{"formula": "amorphous In-Ga-Zn oxide (In:Ga:Zn = 1:1:2)", "case": "In atom (with a share of the trapped electrons; neighbours O at 2.13, 2.15, 2.19 and 2.31 Å; nearest metal Zn at 2.72 Å; 4.12 Å from the defect) at interstitial H (charge -1; as a hydroxyl; nearest metals Zn at 2.5 Å, In at 2.6 Å, Zn at 2.6 Å, Zn at 2.9 Å and Zn at 3.0 Å)", "xc": "DFT-r2SCAN", "remark": "not checked against measurements; a learned potential made the glass; it may ionize in a larger cell; metals trap two of the electrons, and in HSE06 such forms are almost never as stable as charge +1; includes a lasting rearrangement of the glass; without the cell's charged background, about 0.2 eV higher per unit of positive charge; with the core hole its sign may differ", "initial-state contribution to the In 1s binding energy shift from the average over In atoms in the defect-free film [eV]": -0.08, "ΔE_B(In 1s, initial state) with respect to the same site in the defect-free cell [eV]": 0.01}
{"formula": "amorphous In2O3", "case": "In atom (bonded to 6 O; 2.74 Å from the defect) at interstitial H (charge -1; as a hydroxyl; nearest metals In at 2.3 Å, In at 2.6 Å, In at 2.7 Å, In at 2.8 Å and In at 3.0 Å)", "xc": "DFT-r2SCAN", "remark": "not checked against measurements; a learned potential made the glass; it may ionize in a larger cell; metals trap two of the electrons, and in HSE06 such forms are almost never as stable as charge +1; includes a lasting rearrangement of the glass; without the cell's charged background, about 0.2 eV higher per unit of positive charge; with the core hole its sign may differ", "initial-state contribution to the In 1s binding energy shift from the average over In atoms in the defect-free film [eV]": -0.12, "ΔE_B(In 1s, initial state) with respect to the same site in the defect-free cell [eV]": 0.23}
{"formula": "a-InGaO (In:Ga = 1:1)", "case": "In atom (bonded to 6 O; 3.69 Å from the defect) at interstitial H (charge -1; as H on metal; nearest metals Ga at 1.5 Å, In at 1.9 Å, In at 3.1 Å, Ga at 3.2 Å and Ga at 3.2 Å)", "xc": "DFT-r2SCAN", "remark": "not checked against measurements; a learned potential made the glass; usually not the lowest form at this charge; without the cell's charged background, about 0.2 eV higher per unit of positive charge; with the core hole its sign may differ", "initial-state contribution to the In 1s binding energy shift from the average over In atoms in the defect-free film [eV]": -0.27, "ΔE_B(In 1s, initial state) with respect to the same site in the defect-free cell [eV]": -0.10}
{"formula": "non-crystalline In–Ga–Zn oxide with [In]:[Ga]:[Zn] = 2:1:2", "case": "In atom (bonded to 5 O; to 6 O without the defect; 2.45 Å from the defect) at an O vacancy (charge 0; the missing O was bonded to 2 In and 2 Zn; nearest metals Zn at 1.8 Å, In at 1.9 Å, Zn at 2.2 Å, In at 2.5 Å and In at 2.9 Å)", "xc": "DFT-r2SCAN", "remark": "not checked against measurements; a learned potential made the glass; it may ionize in a larger cell; with the core hole its sign may differ", "initial-state contribution to the In 1s binding energy shift from the average over In atoms in the defect-free film [eV]": 0.20, "ΔE_B(In 1s, initial state) with respect to the same site in the defect-free cell [eV]": 0.49}
{"formula": "non-crystalline In–Ga–Zn oxide with [In]:[Ga]:[Zn] = 2:2:1", "case": "In atom (bonded to 6 O; 3.95 Å from the defect) at interstitial H (charge +1; as a hydroxyl; nearest metals Zn at 2.5 Å, Zn at 2.6 Å, Ga at 2.7 Å, In at 2.7 Å and In at 2.9 Å)", "xc": "DFT-r2SCAN", "remark": "not checked against measurements; a learned potential made the glass; without the cell's charged background, about 0.2 eV higher per unit of positive charge; with the core hole its sign may differ", "initial-state contribution to the In 1s binding energy shift from the average over In atoms in the defect-free film [eV]": 0.19, "ΔE_B(In 1s, initial state) with respect to the same site in the defect-free cell [eV]": 0.01}
{"formula": "amorphous In-Ga-Zn oxide (In:Ga:Zn = 10:1:1)", "case": "In atom (neighbours O at 2.09, 2.13, 2.15, 2.23 and 2.27 Å; H at 1.98 Å; nearest metal In at 3.12 Å; 1.98 Å from the defect) at interstitial H (charge -1; as H on metal; nearest metals In at 2.0 Å, In at 2.0 Å, In at 2.5 Å, In at 3.0 Å and Zn at 3.1 Å)", "xc": "DFT-r2SCAN", "remark": "not checked against measurements; a learned potential made the glass; usually not the lowest form at this charge; without the cell's charged background, about 0.2 eV higher per unit of positive charge; with the core hole its sign may differ", "initial-state contribution to the In 1s binding energy shift from the average over In atoms in the defect-free film [eV]": -0.26, "ΔE_B(In 1s, initial state) with respect to the same site in the defect-free cell [eV]": -0.04}
{"formula": "amorphous In-Ga-Zn oxide (In:Ga:Zn = 4:2:3)", "case": "In atom (bonded to 4 O; to 5 O without the defect; 2.47 Å from the defect) at an O vacancy (charge +2; the missing O was bonded to 2 In and 2 Zn; nearest metals In at 2.2 Å, Zn at 2.3 Å, Zn at 2.4 Å, In at 2.5 Å and In at 3.4 Å)", "xc": "DFT-r2SCAN", "remark": "not checked against measurements; a learned potential made the glass; without the cell's charged background, about 0.2 eV higher per unit of positive charge; with the core hole its sign may differ", "initial-state contribution to the In 1s binding energy shift from the average over In atoms in the defect-free film [eV]": 0.32, "ΔE_B(In 1s, initial state) with respect to the same site in the defect-free cell [eV]": 0.47}
{"formula": "InGaZnO4 in the amorphous phase", "case": "In atom (bonded to 6 O; 3.40 Å from the defect) at interstitial H (charge -1; as H on metal; nearest metals Ga at 1.6 Å, Ga at 2.6 Å, In at 2.7 Å, Zn at 2.9 Å and Ga at 3.0 Å)", "xc": "DFT-r2SCAN", "remark": "not checked against measurements; a learned potential made the glass; usually not the lowest form at this charge; without the cell's charged background, about 0.2 eV higher per unit of positive charge; with the core hole its sign may differ", "initial-state contribution to the In 1s binding energy shift from the average over In atoms in the defect-free film [eV]": -0.16, "ΔE_B(In 1s, initial state) with respect to the same site in the defect-free cell [eV]": -0.10}
{"formula": "non-crystalline In–Ga–Zn oxide with [In]:[Ga]:[Zn] = 5:1:6", "case": "In atom (bonded to 6 O; to 5 O without the defect; 3.89 Å from the defect) at interstitial H (charge +1; as a hydroxyl; nearest metals Zn at 2.5 Å, In at 2.6 Å, In at 2.7 Å, In at 3.1 Å and Ga at 3.2 Å)", "xc": "DFT-r2SCAN", "remark": "not checked against measurements; a learned potential made the glass; without the cell's charged background, about 0.2 eV higher per unit of positive charge; with the core hole its sign may differ", "initial-state contribution to the In 1s binding energy shift from the average over In atoms in the defect-free film [eV]": 0.06, "ΔE_B(In 1s, initial state) with respect to the same site in the defect-free cell [eV]": 0.00}
{"formula": "non-crystalline In–Ga–Zn oxide with [In]:[Ga]:[Zn] = 3:1:1", "case": "In atom (bonded to 5 O; to 4 O without the defect; 3.33 Å from the defect) at interstitial H (charge -1; as H on metal; nearest metals Zn at 1.7 Å, In at 1.9 Å, In at 3.0 Å, In at 3.3 Å and Ga at 3.4 Å)", "xc": "DFT-r2SCAN", "remark": "not checked against measurements; a learned potential made the glass; usually not the lowest form at this charge; without the cell's charged background, about 0.2 eV higher per unit of positive charge; with the core hole its sign may differ", "initial-state contribution to the In 1s binding energy shift from the average over In atoms in the defect-free film [eV]": 0.06, "ΔE_B(In 1s, initial state) with respect to the same site in the defect-free cell [eV]": -0.38}
{"formula": "amorphous In-Ga-Zn oxide (In:Ga:Zn = 1:1:4)", "case": "In atom (bonded to 6 O; 3.77 Å from the defect) at interstitial H (charge -1; as H on metal; nearest metals Zn at 1.6 Å, Zn at 1.7 Å, Zn at 2.9 Å, Ga at 3.2 Å and In at 3.5 Å)", "xc": "DFT-r2SCAN", "remark": "not checked against measurements; a learned potential made the glass; usually not the lowest form at this charge; includes a lasting rearrangement of the glass; without the cell's charged background, about 0.2 eV higher per unit of positive charge; with the core hole its sign may differ", "initial-state contribution to the In 1s binding energy shift from the average over In atoms in the defect-free film [eV]": 0.04, "ΔE_B(In 1s, initial state) with respect to the same site in the defect-free cell [eV]": -0.05}
{"formula": "non-crystalline In–Ga–Zn oxide with [In]:[Ga]:[Zn] = 1:4:1", "case": "In atom (bonded to 5 O; to 6 O without the defect; 3.72 Å from the defect) at interstitial H (charge -1; as H on metal; nearest metals Ga at 1.6 Å, Ga at 2.9 Å, Ga at 3.1 Å, In at 3.2 Å and In at 3.2 Å)", "xc": "DFT-r2SCAN", "remark": "not checked against measurements; a learned potential made the glass; usually not the lowest form at this charge; includes a lasting rearrangement of the glass; without the cell's charged background, about 0.2 eV higher per unit of positive charge; with the core hole its sign may differ", "initial-state contribution to the In 1s binding energy shift from the average over In atoms in the defect-free film [eV]": 0.14, "ΔE_B(In 1s, initial state) with respect to the same site in the defect-free cell [eV]": 0.12}
{"formula": "non-crystalline In–Ga–Zn oxide with [In]:[Ga]:[Zn] = 2:1:3", "case": "In atom (bonded to 5 O; 3.34 Å from the defect) at interstitial H (charge -1; as H on metal; nearest metals Ga at 1.6 Å, Ga at 2.0 Å, Zn at 2.6 Å, Zn at 3.1 Å and In at 3.3 Å)", "xc": "DFT-r2SCAN", "remark": "not checked against measurements; a learned potential made the glass; usually not the lowest form at this charge; without the cell's charged background, about 0.2 eV higher per unit of positive charge; with the core hole its sign may differ", "initial-state contribution to the In 1s binding energy shift from the average over In atoms in the defect-free film [eV]": -0.12, "ΔE_B(In 1s, initial state) with respect to the same site in the defect-free cell [eV]": 0.11}
{"formula": "non-crystalline In–Ga–Zn oxide with [In]:[Ga]:[Zn] = 2:3:1", "case": "In atom (bonded to 7 O; to 6 O without the defect; 3.94 Å from the defect) at interstitial H (charge -1; as H on metal; nearest metals Ga at 1.6 Å, In at 2.2 Å, Ga at 3.0 Å, Zn at 3.0 Å and Ga at 3.3 Å)", "xc": "DFT-r2SCAN", "remark": "not checked against measurements; a learned potential made the glass; usually not the lowest form at this charge; includes a lasting rearrangement of the glass; without the cell's charged background, about 0.2 eV higher per unit of positive charge; with the core hole its sign may differ", "initial-state contribution to the In 1s binding energy shift from the average over In atoms in the defect-free film [eV]": -0.10, "ΔE_B(In 1s, initial state) with respect to the same site in the defect-free cell [eV]": 0.01}
{"formula": "non-crystalline In–Ga–Zn oxide with [In]:[Ga]:[Zn] = 2:1:1", "case": "In atom (bonded to 5 O; 2.59 Å from the defect) at interstitial H (charge +1; as a hydroxyl; nearest metals Zn at 2.6 Å, In at 2.6 Å, In at 2.6 Å, Zn at 3.0 Å and Ga at 3.0 Å)", "xc": "DFT-r2SCAN", "remark": "not checked against measurements; a learned potential made the glass; without the cell's charged background, about 0.2 eV higher per unit of positive charge; with the core hole its sign may differ", "initial-state contribution to the In 1s binding energy shift from the average over In atoms in the defect-free film [eV]": 0.58, "ΔE_B(In 1s, initial state) with respect to the same site in the defect-free cell [eV]": 0.24}
{"formula": "non-crystalline In–Ga–Zn oxide with [In]:[Ga]:[Zn] = 3:1:2", "case": "In atom (bonded to 5 O; to 6 O without the defect; 2.51 Å from the defect) at an O vacancy (charge +2; the missing O was bonded to 2 In and 2 Zn; nearest metals Zn at 2.1 Å, In at 2.4 Å, In at 2.5 Å, Zn at 2.5 Å and In at 3.2 Å)", "xc": "DFT-r2SCAN", "remark": "not checked against measurements; a learned potential made the glass; without the cell's charged background, about 0.2 eV higher per unit of positive charge; with the core hole its sign may differ", "initial-state contribution to the In 1s binding energy shift from the average over In atoms in the defect-free film [eV]": -0.15, "ΔE_B(In 1s, initial state) with respect to the same site in the defect-free cell [eV]": 0.14}
{"formula": "a-InZnO (In:Zn = 5:1)", "case": "In atom (bonded to 5 O; to 4 O without the defect; 3.89 Å from the defect) at an O vacancy (charge 0; the missing O was bonded to 4 In; nearest metals In at 1.8 Å, In at 2.0 Å, In at 2.8 Å, In at 2.8 Å and In at 3.7 Å)", "xc": "DFT-r2SCAN", "remark": "not checked against measurements; a learned potential made the glass; the structure isn't a minimum in HSE06; it may ionize in a larger cell; includes a lasting rearrangement of the glass; with the core hole its sign may differ", "initial-state contribution to the In 1s binding energy shift from the average over In atoms in the defect-free film [eV]": -0.20, "ΔE_B(In 1s, initial state) with respect to the same site in the defect-free cell [eV]": -0.10}
{"formula": "amorphous In-Ga-Zn oxide (In:Ga:Zn = 4:1:1)", "case": "In atom (bonded to 6 O; 3.71 Å from the defect) at an O vacancy holding one H (charge +1; as H on metal; the missing O was bonded to 4 In; nearest metals In at 2.0 Å, In at 2.1 Å, In at 2.2 Å, In at 2.8 Å and In at 3.7 Å)", "xc": "DFT-r2SCAN", "remark": "not checked against measurements; a learned potential made the glass; without the cell's charged background, about 0.2 eV higher per unit of positive charge; with the core hole its sign may differ", "initial-state contribution to the In 1s binding energy shift from the average over In atoms in the defect-free film [eV]": -0.36, "ΔE_B(In 1s, initial state) with respect to the same site in the defect-free cell [eV]": 0.27}
{"formula": "amorphous In-Ga-Zn oxide (In:Ga:Zn = 3:2:1)", "case": "In atom (bonded to 6 O; 2.78 Å from the defect) at interstitial H (charge +1; as a hydroxyl; nearest metals In at 2.6 Å, Ga at 2.6 Å, In at 2.8 Å, In at 3.1 Å and In at 3.1 Å)", "xc": "DFT-r2SCAN", "remark": "not checked against measurements; a learned potential made the glass; includes a lasting rearrangement of the glass; without the cell's charged background, about 0.2 eV higher per unit of positive charge; with the core hole its sign may differ", "initial-state contribution to the In 1s binding energy shift from the average over In atoms in the defect-free film [eV]": -0.05, "ΔE_B(In 1s, initial state) with respect to the same site in the defect-free cell [eV]": -0.20}
{"formula": "amorphous In-Zn oxide (In:Zn = 1:1)", "case": "In atom (bonded to 6 O; 3.88 Å from the defect) at interstitial H (charge -1; as H on metal; nearest metals In at 2.0 Å, In at 2.0 Å, Zn at 2.8 Å, In at 2.9 Å and In at 3.8 Å)", "xc": "DFT-r2SCAN", "remark": "not checked against measurements; a learned potential made the glass; usually not the lowest form at this charge; without the cell's charged background, about 0.2 eV higher per unit of positive charge; with the core hole its sign may differ", "initial-state contribution to the In 1s binding energy shift from the average over In atoms in the defect-free film [eV]": -0.24, "ΔE_B(In 1s, initial state) with respect to the same site in the defect-free cell [eV]": 0.03}
{"formula": "a-InZnO (In:Zn = 2:1)", "case": "In atom (with a share of the trapped electrons; neighbours O at 2.10, 2.17, 2.20, 2.22 and 2.28 Å; nearest metal In at 2.94 Å; 3.91 Å from the defect) at interstitial H (charge -1; as a hydroxyl; nearest metals In at 2.6 Å, Zn at 2.7 Å, In at 2.7 Å, In at 2.7 Å and Zn at 2.8 Å)", "xc": "DFT-r2SCAN", "remark": "not checked against measurements; a learned potential made the glass; it may ionize in a larger cell; metals trap two of the electrons, and in HSE06 such forms are almost never as stable as charge +1; without the cell's charged background, about 0.2 eV higher per unit of positive charge; with the core hole its sign may differ", "initial-state contribution to the In 1s binding energy shift from the average over In atoms in the defect-free film [eV]": -0.07, "ΔE_B(In 1s, initial state) with respect to the same site in the defect-free cell [eV]": 0.36}
{"formula": "non-crystalline In–Ga–Zn oxide with [In]:[Ga]:[Zn] = 1:2:1", "case": "In atom (bonded to 6 O; 3.54 Å from the defect) at interstitial H (charge +1; as a hydroxyl; nearest metals Ga at 2.5 Å, Ga at 2.5 Å, In at 2.6 Å, Ga at 2.9 Å and Ga at 3.3 Å)", "xc": "DFT-r2SCAN", "remark": "not checked against measurements; a learned potential made the glass; without the cell's charged background, about 0.2 eV higher per unit of positive charge; with the core hole its sign may differ", "initial-state contribution to the In 1s binding energy shift from the average over In atoms in the defect-free film [eV]": -0.20, "ΔE_B(In 1s, initial state) with respect to the same site in the defect-free cell [eV]": -0.06}
{"formula": "amorphous In-Zn oxide (In:Zn = 1:5)", "case": "In atom (with a share of the trapped electrons; neighbours O at 2.17, 2.22 and 2.27 Å; nearest metal Zn at 2.80 Å; 4.38 Å from the defect) at interstitial H (charge -1; as a hydroxyl; nearest metals Zn at 2.4 Å, Zn at 2.4 Å, Zn at 2.6 Å, Zn at 2.8 Å and Zn at 2.9 Å)", "xc": "DFT-r2SCAN", "remark": "not checked against measurements; a learned potential made the glass; it may ionize in a larger cell; metals trap two of the electrons, and in HSE06 such forms are almost never as stable as charge +1; includes a lasting rearrangement of the glass; without the cell's charged background, about 0.2 eV higher per unit of positive charge; with the core hole its sign may differ", "initial-state contribution to the In 1s binding energy shift from the average over In atoms in the defect-free film [eV]": 0.21, "ΔE_B(In 1s, initial state) with respect to the same site in the defect-free cell [eV]": 0.07}